DFT results

HfCo<sub>2</sub>Ga<sub>5</sub> in I4/mmm | r2SCAN | lattice constant a: 3.928 Å | lattice constant c: 14.73 Å | density: 9.421 g/cm³ | mean distance to the nearest neighbour: 2.470 Å | shortest distance between two atoms: 2.367 Å
MnRh<sub>2</sub>Ga<sub>4</sub> in P4/mmm | r2SCAN | lattice constant a: 4.214 Å | lattice constant c: 5.894 Å
Y<sub>3</sub>AlO in R-3m, Fe-on-Al substitution (Fe<sub>Al</sub>), 1 in 7 | r2SCAN | lattice constant a: 6.677 Å | lattice constant c: 8.178 Å | mean distance from the doped site to its 12 nearest neighbours: 3.306 Å | change in volume per atom: 0.131 %
CdSnGe2O7 in Imma | HSE06 | lattice constant a: 6.653 Å | lattice constant b: 7.021 Å | lattice constant c: 9.897 Å
RbInW<sub>2</sub>O<sub>8</sub> in P-3m1, P-on-O substitution (P<sub>O</sub>) (1-fold site), 4.17% P | r2SCAN | lattice constant a: 5.891 Å | lattice constant c: 7.615 Å | mean distance from the doped site to its nearest neighbour: 2.296 Å | change in volume per atom: 1.041 %
FeIn<sub>2</sub>Se<sub>4</sub> in I-42m, Ag-on-Fe substitution (Ag<sub>Fe</sub>), 1 in 5 | r2SCAN | lattice constant a: 5.801 Å | lattice constant c: 11.64 Å | mean distance from the doped site to its 4 nearest neighbours: 2.646 Å | change in volume per atom: 0.149 %
Ba2MgB2O6 in R-3m, Cl substituting for O, 1 in 24 | r2SCAN | lattice constant a: 5.497 Å | lattice constant c: 16.92 Å | mean distance from the doped site to its nearest neighbour: 2.270 Å | change in volume per atom: 5.097 %
Pd9Sn2Bi in P4/mmm, Zn substituting for Sn, 1 in 4 | r2SCAN | lattice constant a: 4.018 Å | lattice constant c: 12.01 Å | mean distance from the doped site to its 12 nearest neighbours: 2.794 Å | change in volume per atom: -1.553 %
chalcopyrite ZnSiAs2 in I-42d, Au substituting for Zn, 1 in 16 | r2SCAN | lattice constant a: 5.628 Å | lattice constant c: 10.88 Å | mean distance from the doped site to its 4 nearest neighbours: 2.506 Å | change in volume per atom: 0.328 %
Ag3Al in C2/c | r2SCAN | lattice constant a: 9.975 Å | lattice constant b: 5.670 Å | lattice constant c: 5.086 Å | density: 8.710 g/cm³ | mean distance to the nearest neighbour: 2.760 Å | β of the conventional cell: 111.6 ° [measured: Ag3Al (Mn type (cP20), P4332): density 8.7 g/cm³]
In<sub>3</sub>Ga<sub>2</sub>N<sub>5</sub> in I-4m2, O-on-N substitution (O<sub>N</sub>) (next to 4 Ga), 1 in 25 | r2SCAN | lattice constant a: 3.386 Å | lattice constant c: 24.18 Å | mean distance from the doped site to its 4 nearest neighbours: 2.075 Å | change in volume per atom: 0.508 %
Ta<sub>2</sub>MoAlN<sub>2</sub> in P4/nmm, Zn-on-Al substitution (Zn<sub>Al</sub>), 1 in 8 | r2SCAN | lattice constant a: 3.062 Å | lattice constant c: 15.61 Å | mean distance from the doped site to its nearest neighbour: 2.428 Å | change in volume per atom: 0.121 %
SrZn<sub>3</sub>Sb<sub>3</sub> in R-3 | r2SCAN | lattice constant a: 7.561 Å | lattice constant c: 23.81 Å
La<sub>4</sub>SbN<sub>2</sub> in Cmcm, Pr-on-La substitution (Pr<sub>La</sub>) (4-fold site), 12.5% Pr | PBEsol | lattice constant a: 3.976 Å | lattice constant b: 12.56 Å | lattice constant c: 12.96 Å | mean distance from the doped site to its 4 nearest neighbours: 2.683 Å | change in volume per atom: -1.146 %
ScSbO<sub>4</sub> in I4<sub>1</sub>md | r2SCAN | lattice constant a: 6.680 Å | lattice constant c: 6.397 Å
Hf<sub>4</sub>SiC<sub>2</sub> in P2<sub>1</sub>/m | r2SCAN | lattice constant a: 3.373 Å | lattice constant b: 11.53 Å | lattice constant c: 5.801 Å
cubic Y2O3 in Ia-3, As substituting for O, 1 in 24 | HSE06 | lattice constant a: 10.68 Å | change in volume per atom: 2.663 %
CdZn4Se4Te in I-4m2 | r2SCAN | lattice constant a: 4.134 Å | lattice constant c: 29.28 Å | density: 5.425 g/cm³ | mean distance to the nearest neighbour: 2.504 Å | shortest distance between two atoms: 2.470 Å
D019 MoIr<sub>3</sub> | r2SCAN | lattice constant a: 5.510 Å | lattice constant c: 4.397 Å [measured: a = 5.487, c = 4.385 Å (MgCd3 type)]
InSb in Cmcm, Mn substituting for In (site 1 of 2), 8.33% Mn | r2SCAN | lattice constant a: 6.069 Å | lattice constant b: 6.099 Å | lattice constant c: 18.42 Å | mean distance from the doped site to its 8 nearest neighbours: 3.266 Å | change in volume per atom: -1.102 %
Ba<sub>2</sub>SrIn in P1 | PBEsol | lattice constant a: 7.361 Å | lattice constant b: 10.60 Å | lattice constant c: 10.60 Å
ScHfZr<sub>2</sub> in P4/mmm, Y-on-Hf substitution (Y<sub>Hf</sub>), 1 in 8 | r2SCAN | lattice constant a: 4.544 Å | lattice constant c: 4.544 Å | mean distance from the doped site to its 12 nearest neighbours: 3.296 Å | change in volume per atom: 1.216 %
cubic KTO in Pm-3m, Ti on the K site, on 1 of 8 sublattice sites | r2SCAN | lattice constant a: 4.001 Å | change in volume per atom: 0.352 %
BaSrFe<sub>2</sub>O<sub>6</sub> in P4/mmm | r2SCAN | lattice constant a: 3.887 Å | lattice constant c: 7.765 Å
MgAl<sub>2</sub>Te<sub>4</sub> in C2 | HSE06 | lattice constant a: 8.815 Å | lattice constant b: 11.79 Å | lattice constant c: 6.233 Å | density: 4.266 g/cm³ | mean distance to the nearest neighbour: 2.655 Å | mean distance from Al to its 4 nearest neighbours: 2.630 Å
ZnSiO<sub>3</sub> in Ibam, Sn-on-Si substitution (Sn<sub>Si</sub>), 12.5% Sn | PBEsol | lattice constant a: 9.434 Å | lattice constant b: 10.99 Å | lattice constant c: 5.494 Å | mean distance from the doped site to its 4 nearest neighbours: 1.932 Å | change in volume per atom: 1.641 %
A15 Nb<sub>3</sub>Au, In-on-Au substitution (In<sub>Au</sub>), 1 in 8 | r2SCAN | lattice constant a: 5.228 Å | mean distance from the doped site to its 12 nearest neighbours: 2.931 Å | change in volume per atom: 0.637 %
K2ScTlI6 in R3 | PBEsol | lattice constant a: 8.427 Å | lattice constant c: 20.97 Å
LiCaCoH6, (110) film, about 9 Å thick | PBEsol | lattice constant a: 4.736 Å | lattice constant b: 6.698 Å | height between the outermost atoms: 9.047 Å
MnAl6 in Cmcm, Ge substituting for Mn, 1 in 6 | r2SCAN | lattice constant a: 7.501 Å | lattice constant b: 6.541 Å | lattice constant c: 8.697 Å | mean distance from the doped site to its 10 nearest neighbours: 2.700 Å | change in volume per atom: 1.989 %
MgZn3SSe3 in Cm, Sb substituting for Mg, 1 in 4 | r2SCAN | lattice constant a: 14.81 Å | lattice constant b: 4.028 Å | lattice constant c: 6.980 Å | mean distance from the doped site to its 4 nearest neighbours: 2.790 Å | change in volume per atom: 1.809 %
PdCrO4 in I41md | r2SCAN | lattice constant a: 6.317 Å | lattice constant c: 6.011 Å